With r2SCAN+rVV10, we obtain for Cd1 Ni1 Zn1 (Imma, No. 74) a G-modulus of 53 GPa and a Young's modulus (Y) of 139 GPa.